Calculated properties

Calculations on the etch step (*Ge)2GeI2 + HI(g) → (*Ge)GeI3 + *GeH (HI breaking the Ge-Ge back bond; once the site has reacted with 1 HI) on Ge(111), with one H on each top Ge atom (1.25 nm² cell) with r2SCAN+rVV10 yield a new germanium–iodine bond length in the product of 2.59 angstrom and a new germanium–hydrogen bond length in the product of 1.53 angstrom.